Task: estimate the PBEsol ΔSCF on r²SCAN+rVV10 geometries result for an N atom (bonded to 2 C and Hf, and to Mo of the surface) of intact adsorbed HfCp(NMe2)3 on uncovered (110) face of molybdenum (θ = 0.89 nm⁻²) (remark: not checked against measurements; partly dissociated, with a bond stretched by over 18%).
Answer: core-level N 1s binding-energy shift (relative to N bonded to 2 C and Hf in gaseous HfCp(NMe2)3, a mean over 3 such atoms, after adding the adsorbate-free surface's work function) 0.31 eV

Q: What does optB88-vdW on rev-vdW-DF2 geometries give for an ordered monolayer of the sulfonic acid C12H26O3S (R-SO3H → RSO3* + H*, R = dodecyl, H* on a surface anion) on bare rutile SnO2(110) (remark: not checked against measurements; sensitive to the slab's thickness; a small difference, which magnifies errors; at one density or more, not every molecule is bonded to the surface)?
A: The ΔE_rxn per additional molecule for a coverage change from 3.11 to 4.66 nm⁻² (exothermic if negative) is -2.4 eV.

Q: What does RPBE on rescaled r²SCAN geometries give for I migration by the interstitial mechanism in TiAl3 (I4/mmm) (at rest I takes a site of Al and pushes that atom out) (remark: not checked against measurements; the lowest interstitial has a host atom off its site, which may take a high barrier to reach; a lower, broken-up form of the interstitial isn't counted; the small cell strains the saddle, raising its energy; a lower path may have been missed; reaching this path from the most stable site may cost more)?
A: The Em in the (001) plane (w/o ZPE) is 2.11 eV and the diffusion barrier in the (001) plane with r2SCAN zero-point correction is 2.10 eV.

Task: estimate the PBEsol ΔSCF on HSE06 geometries result for a Ge atom (bonded to 1 Si at 2.42 Å and 2 Ge at 2.45 to 2.60 Å; 2.0 Å from the defect's centre; 4.9 Å into the Si0.5Ge0.5 from the interface) at a Si vacancy (charge 0; 3.5 Å into the Si0.5Ge0.5 from the interface) in a stack of pseudomorphic Si₀.₅Ge₀.₅ layer on the Si(001) substrate (remark: atoms' shifts narrowly missed their lab check; one small model of the interface).
Answer: ΔEB(Ge 2p) relative to the same atom in the defect-free system -0.19 eV, contribution of initial-state effects to the germanium 2p XPS shift compared with the same atom without the defect 0.06 eV and final-state component of the Ge 2p CLS vs. the same atom in the defect-free cell -0.25 eV

Task: estimate the LAK with a full core hole on r²SCAN geometries result for a hydroxyl's O at interstitial H (charge +1) in amorphous indium-zinc oxide (1:2 In:Zn) (remark: such values missed their lab check; a learned potential made the glass; some sites aren't minima in HSE06; some sites include a lasting rearrangement of the glass).
Answer: edge-onset shift ΔE in the O K-edge absorption spectrum versus the same atom in the defect-free host, highest of 27 sites 2.34 eV, 1σ scatter of the energy shift of the O K-edge XAS onset over 27 sites 0.36 eV, O K-edge XAS onset shift versus the same atom in the defect-free cell, averaged over 3 sites with 2 In neighbours 2.06 eV, E_onset(defect) − E_onset(defect-free) for the O K edge of the same atom, averaged over the 6 sites bound to 2 In and 1 Zn 1.78 eV, E_onset(defect) − E_onset(defect-free) for the O K edge of the same atom, averaged over the 9 sites bound to 1 In and 2 Zn 1.83 eV and O K-edge XAS onset shift versus the same atom in the defect-free cell, averaged over 6 sites with 3 Zn neighbours 1.76 eV

Task: estimate the HISS result for C on O's site in HfZrO4 (Pc) (on the O site with 2 Hf + 2 Zr neighbours at a mean 2.19 Å, net spin 0 μB at charge +2 and 1 μB at charge +1, in a metastable form at charge +2) (remark: one charge is never the lowest (negative U)).
Answer: ΔQ (+2/+1) 3.17 amu^½ Å and maximum atomic displacement between charge states +2 and +1 0.28 Å

Task: estimate the optB88-vdW//rev-vdW-DF2 result for the reaction Ir(MeCp)(chd)* → Ir(cyclo[CH2CHCHCHCHCH])(MeCp)* + H* on Ir(111) precovered with 5.6 CO per nm² (1.61 nm² cell, chd: 1,3-cyclohexadiene) (remark: the same calculation in rev-vdW-DF2 missed its lab check on clean surfaces' barriers; it binds differently on the clean surface).
Answer: coverage-induced shift of the transition-state energy from its clean-surface value, both relative to the gas phase -0.30 eV

Q: What does PBEsol give for diffusion of the interstitial H in bulk fluorite CoSi2 (remark: not checked against measurements)?
A: The barrier to migration is 0.30 eV.